Relaxed structures from a DFT study of F on O's site next to P on Si's site in HfSiO4 (I41/amd)

They can include metastable forms, forms that only their symmetry keeps from distorting, and reference structures, such as a clean host or a free molecule. Many lattices were held, and may come from another functional. Learned potentials proposed many of the starting structures, and made any amorphous part.

A supercell with the defect (1 F, 16 Hf, 63 O, 1 P and 15 Si atoms, charge -4), relaxed in r2SCAN:
96
Lattice="-6.5812 -6.5812 -5.9708 -6.5812 6.5812 5.9708 -6.5812 6.5812 -5.9708" pbc="T T T"
O -13.15 0.425 -10.752
Si -13.141 1.608 -9.652
O -14.383 1.6 -8.605
O -11.942 1.62 -8.572
Hf -9.757 1.606 -8.222
O -9.867 -2.875 -7.797
O -10.232 -0.479 -7.776
O -16.414 3.726 -7.808
O -9.882 3.744 -7.838
O -13.164 3.701 -7.159
Si -9.841 4.94 -6.763
Si -9.93 -1.656 -6.727
Hf -13.147 1.655 -6.711
Si -16.429 4.925 -6.711
O -11.112 1.664 -6.25
O -8.68 1.691 -6.258
O -8.688 -1.534 -5.686
O -11.078 4.935 -5.749
O -8.648 4.934 -5.676
O -11.098 -1.739 -5.596
O -17.655 4.899 -5.643
O -15.226 4.923 -5.638
Hf -6.549 -1.706 -5.344
Si -9.891 1.657 -5.205
Hf -6.6 4.955 -5.22
Hf -13.083 4.978 -5.108
O -12.918 7.075 -4.982
O -13.149 0.429 -4.784
O -6.691 0.416 -4.786
O -13.221 2.863 -4.813
O -6.621 2.87 -4.789
O -6.557 -3.731 -4.7
O -16.711 6.955 -4.24
O -9.884 7.027 -4.162
O -9.901 0.435 -4.131
O -9.88 2.86 -4.127
Hf -16.537 4.927 -3.758
Hf -9.848 -1.643 -3.735
Si -6.625 1.635 -3.746
Si -13.175 1.668 -3.726
Hf -10.017 4.944 -3.749
Si -13.23 8.173 -3.691
O -11.924 4.937 -3.475
O -7.806 -1.681 -3.332
O -5.347 -1.646 -3.315
O -5.432 4.878 -3.332
O -7.842 4.965 -3.299
O -14.521 5.196 -3.319
O -5.379 1.643 -2.687
O -14.4 1.661 -2.669
O -11.952 1.682 -2.667
O -11.886 8.328 -2.702
O -7.823 1.666 -2.644
P -14.363 6.71 -2.644
O -14.267 8.955 -2.498
Si -6.581 -1.664 -2.261
Hf -3.29 1.65 -2.251
Hf -9.89 1.66 -2.233
Si -6.633 4.936 -2.236
Hf -9.894 8.221 -2.236
O -9.884 -0.433 -1.813
O -3.261 -0.41 -1.849
O -9.849 3.715 -1.819
O -9.886 6.158 -1.782
O -6.602 -0.422 -1.233
O -6.595 3.719 -1.163
O -6.589 6.136 -1.139
O -13.008 10.4 -1.056
O -13.239 3.722 -0.998
F -12.455 6.21 -0.853
Hf -13.171 8.242 -0.81
Hf -6.569 1.627 -0.749
Hf -13.172 1.805 -0.727
Si -9.87 4.917 -0.74
O -11.086 1.709 -0.366
O -4.469 1.711 -0.38
O -8.669 1.579 -0.317
O -2.075 1.623 -0.327
O -8.648 8.212 -0.318
O -11.068 8.325 -0.334
O -8.631 4.94 0.324
O -10.998 4.769 0.411
Si -9.905 1.613 0.735
Si -3.289 1.656 0.737
Si -9.872 8.228 0.739
Hf -6.583 4.899 0.776
O -6.634 2.832 1.139
O -9.818 2.803 1.829
O -3.235 2.874 1.803
O -9.895 6.997 1.794
O -9.86 9.43 1.831
Hf -9.862 4.896 2.241
O -5.352 4.925 2.67
O -7.771 4.985 2.672
Si -6.555 4.963 3.769
O -6.58 6.206 4.801

A supercell with the defect (1 F, 16 Hf, 63 O, 1 P and 15 Si atoms, charge -4), relaxed in HSE06:
96
Lattice="-6.5812 -6.5812 -5.9708 -6.5812 6.5812 5.9708 -6.5812 6.5812 -5.9708" pbc="T T T"
O -13.152 0.422 -10.751
Si -13.142 1.601 -9.647
O -14.383 1.597 -8.6
O -11.946 1.612 -8.567
Hf -9.754 1.608 -8.224
O -9.868 -2.874 -7.798
O -10.215 -0.481 -7.78
O -16.42 3.728 -7.81
O -9.877 3.749 -7.842
O -13.161 3.702 -7.158
Si -9.838 4.943 -6.766
Si -9.927 -1.657 -6.727
Hf -13.147 1.656 -6.709
Si -16.432 4.925 -6.713
O -8.684 1.684 -6.262
O -11.112 1.663 -6.249
O -11.074 4.938 -5.752
O -8.69 -1.543 -5.681
O -8.649 4.935 -5.677
O -11.095 -1.731 -5.596
O -17.655 4.902 -5.643
O -15.231 4.92 -5.641
Hf -6.548 -1.713 -5.337
Si -9.892 1.655 -5.205
Hf -6.601 4.953 -5.221
Hf -13.078 4.982 -5.109
O -12.924 7.079 -4.986
O -13.152 0.434 -4.786
O -6.69 0.417 -4.78
O -13.218 2.863 -4.812
O -6.62 2.868 -4.79
O -6.555 -3.74 -4.694
O -16.705 6.956 -4.241
O -9.883 7.03 -4.161
O -9.899 0.437 -4.128
O -9.882 2.857 -4.126
Hf -16.537 4.929 -3.763
Hf -10.018 4.944 -3.752
Hf -9.848 -1.643 -3.735
Si -6.624 1.636 -3.744
Si -13.175 1.669 -3.724
Si -13.229 8.177 -3.694
O -11.919 4.94 -3.491
O -7.806 -1.684 -3.329
O -5.348 -1.65 -3.315
O -5.431 4.881 -3.333
O -7.837 4.963 -3.301
O -14.526 5.214 -3.327
O -5.381 1.645 -2.683
O -14.397 1.664 -2.666
O -11.954 1.68 -2.665
P -14.368 6.721 -2.652
O -11.887 8.321 -2.7
O -7.821 1.668 -2.641
O -14.261 8.955 -2.494
Si -6.58 -1.665 -2.26
Hf -3.289 1.652 -2.251
Hf -9.89 1.661 -2.233
Si -6.63 4.936 -2.236
Hf -9.897 8.22 -2.235
O -3.258 -0.41 -1.853
O -9.885 -0.436 -1.817
O -9.854 3.717 -1.821
O -9.888 6.155 -1.786
O -6.599 -0.424 -1.233
O -6.592 3.722 -1.16
O -6.589 6.133 -1.136
O -13.009 10.401 -1.054
O -13.234 3.711 -0.979
F -12.482 6.205 -0.846
Hf -13.175 8.243 -0.813
Hf -6.568 1.627 -0.749
Hf -13.171 1.803 -0.722
Si -9.87 4.918 -0.741
O -11.082 1.706 -0.368
O -4.466 1.708 -0.382
O -8.671 1.584 -0.321
O -2.077 1.627 -0.328
O -8.652 8.215 -0.32
O -11.067 8.316 -0.336
O -8.633 4.938 0.324
O -10.996 4.779 0.413
Si -9.903 1.614 0.734
Si -3.289 1.657 0.737
Si -9.872 8.228 0.739
Hf -6.583 4.9 0.775
O -6.629 2.832 1.137
O -9.82 2.801 1.829
O -3.24 2.872 1.805
O -9.891 7.002 1.798
O -9.865 9.429 1.831
Hf -9.862 4.898 2.24
O -5.356 4.926 2.667
O -7.768 4.984 2.667
Si -6.556 4.96 3.767
O -6.582 6.199 4.803

A supercell with the defect (1 F, 16 Hf, 63 O, 1 P and 15 Si atoms, charge -4), relaxed in PBEsol:
96
Lattice="-6.5812 -6.5812 -5.9708 -6.5812 6.5812 5.9708 -6.5812 6.5812 -5.9708" pbc="T T T"
O -13.149 0.426 -10.767
Si -13.139 1.607 -9.653
O -14.384 1.599 -8.597
O -11.937 1.621 -8.564
Hf -9.76 1.609 -8.222
O -9.864 -2.876 -7.807
O -10.236 -0.475 -7.788
O -16.41 3.725 -7.815
O -9.885 3.74 -7.845
O -13.166 3.7 -7.147
Si -9.84 4.94 -6.762
Si -9.927 -1.653 -6.728
Hf -13.147 1.654 -6.71
Si -16.429 4.926 -6.709
O -11.109 1.663 -6.266
O -8.673 1.686 -6.268
O -8.684 -1.531 -5.676
O -11.082 4.935 -5.738
O -8.647 4.933 -5.664
O -11.098 -1.738 -5.588
O -17.658 4.902 -5.633
O -15.223 4.927 -5.626
Hf -6.55 -1.706 -5.343
Si -9.888 1.656 -5.206
Hf -6.599 4.956 -5.22
Hf -13.085 4.98 -5.108
O -12.918 7.073 -4.984
O -13.145 0.425 -4.794
O -6.689 0.412 -4.802
O -13.219 2.863 -4.822
O -6.621 2.872 -4.798
O -6.556 -3.726 -4.709
O -16.715 6.957 -4.225
O -9.887 7.025 -4.153
O -9.903 0.433 -4.121
O -9.881 2.862 -4.118
Hf -16.531 4.929 -3.756
Hf -9.85 -1.642 -3.734
Si -6.624 1.633 -3.748
Si -13.173 1.664 -3.726
Hf -10.023 4.945 -3.749
Si -13.238 8.173 -3.691
O -11.932 4.934 -3.472
O -7.808 -1.678 -3.342
O -5.345 -1.645 -3.324
O -5.429 4.877 -3.34
O -7.846 4.969 -3.311
O -14.514 5.187 -3.321
O -5.376 1.641 -2.68
O -14.401 1.657 -2.659
O -11.95 1.68 -2.655
O -11.886 8.334 -2.695
O -7.825 1.661 -2.637
P -14.365 6.707 -2.632
O -14.274 8.959 -2.489
Si -6.581 -1.664 -2.26
Hf -3.29 1.651 -2.251
Hf -9.89 1.66 -2.232
Si -6.634 4.938 -2.238
Hf -9.895 8.223 -2.238
O -3.261 -0.408 -1.857
O -9.887 -0.43 -1.822
O -9.848 3.715 -1.829
O -9.888 6.162 -1.795
O -6.6 -0.421 -1.22
O -6.596 3.717 -1.154
O -6.588 6.138 -1.128
O -13.247 3.726 -1
O -13 10.391 -1.047
F -12.454 6.204 -0.864
Hf -6.57 1.629 -0.75
Hf -13.167 8.24 -0.809
Hf -13.171 1.807 -0.728
Si -9.872 4.92 -0.742
O -11.086 1.712 -0.373
O -4.474 1.714 -0.389
O -8.665 1.581 -0.327
O -2.075 1.622 -0.338
O -8.645 8.209 -0.329
O -11.069 8.325 -0.343
O -8.631 4.945 0.332
O -11.004 4.765 0.418
Si -9.901 1.616 0.738
Si -3.292 1.657 0.736
Si -9.87 8.228 0.739
Hf -6.582 4.898 0.774
O -6.637 2.835 1.131
O -9.815 2.81 1.839
O -3.234 2.877 1.813
O -9.894 6.996 1.805
O -9.859 9.433 1.838
Hf -9.861 4.898 2.241
O -5.352 4.921 2.66
O -7.775 4.985 2.661
Si -6.558 4.956 3.769
O -6.584 6.203 4.812

A supercell with the defect (1 F, 16 Hf, 63 O, 1 P and 15 Si atoms, charge -4), relaxed in RPBE:
96
Lattice="-6.5812 -6.5812 -5.9708 -6.5812 6.5812 5.9708 -6.5812 6.5812 -5.9708" pbc="T T T"
O -13.143 0.426 -10.758
Si -13.142 1.613 -9.657
O -14.389 1.596 -8.61
O -11.936 1.637 -8.577
Hf -9.761 1.603 -8.222
O -9.855 -2.875 -7.796
O -10.263 -0.467 -7.771
O -16.394 3.724 -7.801
O -9.897 3.735 -7.832
O -13.173 3.699 -7.156
Si -9.845 4.938 -6.758
Si -9.929 -1.65 -6.727
Hf -13.149 1.656 -6.714
Si -16.421 4.929 -6.704
O -11.116 1.675 -6.255
O -8.673 1.681 -6.259
O -8.679 -1.511 -5.693
O -11.087 4.929 -5.737
O -8.643 4.934 -5.677
O -11.1 -1.753 -5.594
O -17.654 4.895 -5.639
O -15.213 4.944 -5.623
Hf -6.551 -1.705 -5.362
Si -9.891 1.657 -5.206
Hf -6.597 4.956 -5.22
Hf -13.082 4.974 -5.087
O -12.905 7.069 -4.972
O -13.138 0.419 -4.786
O -6.681 0.406 -4.807
O -13.231 2.864 -4.812
O -6.63 2.872 -4.792
O -6.568 -3.718 -4.709
O -16.729 6.957 -4.234
O -9.892 7.022 -4.163
O -9.914 0.429 -4.132
O -9.873 2.866 -4.127
Si -6.623 1.628 -3.754
Hf -16.524 4.932 -3.75
Hf -9.847 -1.641 -3.732
Si -13.174 1.661 -3.728
Hf -10.021 4.944 -3.743
Si -13.245 8.166 -3.689
O -11.93 4.922 -3.439
O -7.81 -1.67 -3.336
O -5.344 -1.642 -3.318
O -5.424 4.86 -3.332
O -7.848 4.976 -3.305
O -14.5 5.153 -3.28
O -14.404 1.649 -2.67
O -7.827 1.65 -2.651
O -5.372 1.641 -2.694
O -11.946 1.689 -2.668
O -11.887 8.339 -2.708
P -14.365 6.696 -2.626
O -14.286 8.964 -2.504
Si -6.581 -1.662 -2.261
Hf -3.291 1.651 -2.252
Hf -9.889 1.659 -2.233
Si -6.634 4.935 -2.239
Hf -9.896 8.223 -2.237
O -9.889 -0.426 -1.81
O -3.271 -0.404 -1.843
O -9.832 3.711 -1.819
O -9.88 6.165 -1.782
O -6.598 -0.417 -1.228
O -6.604 3.711 -1.165
O -6.583 6.14 -1.14
O -12.999 10.39 -1.056
O -13.253 3.733 -1.033
F -12.426 6.203 -0.896
Hf -13.171 8.234 -0.814
Hf -6.571 1.625 -0.75
Hf -13.173 1.813 -0.735
Si -9.866 4.919 -0.74
O -11.09 1.723 -0.367
O -4.477 1.726 -0.38
O -8.662 1.568 -0.314
O -2.071 1.614 -0.329
O -8.643 8.203 -0.319
O -11.074 8.339 -0.332
O -8.626 4.951 0.328
O -11.004 4.749 0.408
Si -9.904 1.616 0.736
Si -3.291 1.658 0.736
Si -9.872 8.229 0.739
Hf -6.582 4.894 0.777
O -6.646 2.832 1.139
O -9.81 2.812 1.829
O -3.223 2.881 1.804
O -9.904 6.991 1.793
O -9.848 9.438 1.831
Hf -9.864 4.897 2.244
O -5.347 4.917 2.67
O -7.778 4.996 2.677
Si -6.554 4.962 3.772
O -6.57 6.213 4.803
